## F at the coincidence interface of Ru(0001) with Si-terminated 3C-SiC(111), one solute atom per 0.76 nm², matched at 4:3 surface cells, rotated by 30°, SiC strained by 1.4% and 1.4%
PBEsol results
remark: not checked against measurements; an idealized interface, with no sites tried inside the SiC
solute binding energy at the most stable site relative to a substitutional site in bulk Ru, negative if bound: -2.83 eV

## Ag at the Σ7 (0001) twist grain boundary in hcp Ru, one solute atom per 1.33 nm²
PBEsol results
remark: the same calculation in r2SCAN missed its lab check
solute binding energy at the most stable site relative to a substitutional site in bulk Ru, negative if bound: -0.72 eV